Computed values

Task: estimate the r²SCAN+rVV10 result for I-42d AgAlSe2(103) on I-42d CuAlTe2(103), fit 3.
Answer: work of separation 1.35 J/m², shortest distance across 2.42 Å and interface dipole 0.27 eV

Q: What does r²SCAN+rVV10 give for cubic Sc3InN(100)/CrB-type nickel monoboride (010)?
A: The work of separation is 2.72 J/m², the shortest distance across is 2.27 Å and the contact potential is -1.80 eV.

Q: What does DFT (r2SCAN) give for the lutetium/InAlAs2(001) interface?
A: The interface energy is -2.62 J/m².

Q: What does r²SCAN+rVV10 with HSE06 band edges give for P31c Ge3N4(10-10) on I-42d CuGaSe2(101)?
A: The valence offset (film less substrate) is -1.26 eV and the conduction offset (film less substrate) is 1.20 eV.

Q: What does r²SCAN+rVV10 with HSE06 band edges give for a rhombohedral CaSnF6(01-12)/hexagonal calcium monophosphide (10-10) heterostructure?
A: The valence offset (film less substrate) is -7.26 eV and the conduction offset (film less substrate) is -0.32 eV.

Q: What does HSE06+SOC give for the Ga0.6875Al0.3125N/Al0.875In0.125N heterojunction, (0001) orientation, at the in-plane lattice constant of AlN?
A: The electron barrier from the first layer into the second is 0.222 eV, the calculated first layer's gap is 3.965 eV and the calculated second layer's gap is 4.462 eV.

Q: What does r²SCAN+rVV10 give for cubic ZrMo2(110)/rhombohedral RbHoSe2(10-14) (remark: this method failed a lab check: work of separation)?
A: The work of separation is 1.45 J/m².

Q: What does r²SCAN+rVV10 with HSE06 band edges give for 1L WSSe (Se side down) in contact with tin(100) (remark: this method failed a lab check: a barrier's change between two contacts, against spectra)?
A: The electron barrier is 1.02 eV and the hole barrier is 0.91 eV.

Task: estimate the r²SCAN+rVV10 result for cubic scandium trialuminide (100)/orthorhombic perovskite barium titanate (100).
Answer: shortest distance across 2.38 Å and interface dipole -0.70 eV

Q: What does r²SCAN+rVV10 give for cubic strontium titanate (100)/hexagonal tungsten mononitride (10-10) (remark: carriers leaked into the film; an idealized interface; this method failed its lab check)?
A: The inverse interface capacitance with frozen ions is 2.1 m²/F and the added equivalent oxide thickness with frozen ions is 0.7 Å.

Q: What does r²SCAN+rVV10 with HSE06 band edges give for tetragonal tungsten disilicide (110)/rhombohedral KDyS2(10-14) (remark: this method failed a lab check: a barrier's change between two metals on one substrate; 4f levels left out)?
A: The electron barrier is 1.05 eV and the hole barrier is 2.12 eV.

Q: What does r²SCAN+rVV10 with HSE06 band edges give for hexagonal NbAu2(10-10)/orthorhombic AlInN2(010) [wurtzite (10-10)] (remark: this method failed a lab check: a barrier's change between two metals on one substrate)?
A: The electron barrier is 0.31 eV and the hole barrier is 2.21 eV.

Q: What does r²SCAN+rVV10 give for cubic Co2MnSi(110)/body-centered cubic tantalum(110)?
A: The work of separation is 4.93 J/m², the shortest distance across is 2.53 Å and the contact potential is -0.21 eV.

Task: estimate the r²SCAN+rVV10 result for cubic iridium(111)/α-GaGeTe(0001) (remark: this method failed a lab check: work of separation).
Answer: work of separation 1.20 J/m²

Task: estimate the r²SCAN with HSE06 band edges result for the YSn3/c-BN(110) interface (remark: this method failed its lab check).
Answer: electron barrier 2.06 eV and hole barrier 3.72 eV

Task: estimate the r²SCAN+rVV10 result for niobium(110)/N-ended Ti3AlN(001) (antiperovskite structure).
Answer: work of separation 3.54 J/m², work of adhesion (at most twice the metal's surface energy) 3.54 J/m², contact angle 65 degrees and spacing 2.13 Å